Computed values

* wurtzite GaN (P63mc), Cd on Ga's site next to Fe on Ga's site, charge -1, spin 5/2, about Cs symmetry, nucleus: Ga with 4 N at 1.94 to 1.95 Å, 3.17 Å from the atom with the most spin, mean of 2 alike, the higher in isotropic coupling's size of 2 such: hybrid DFT (HSE06) quadrupole coupling eQVzz/h of ⁶⁹Ga 1.25 MHz, field-gradient asymmetry η 0.76, net spin on the atom (in its Voronoi cell) 0.008 electrons, net s spin on the atom (in its PAW sphere) 0.002 electrons, net p spin on the atom (in its PAW sphere) 0.004 electrons, net d spin on the atom (in its PAW sphere) 0.003 electrons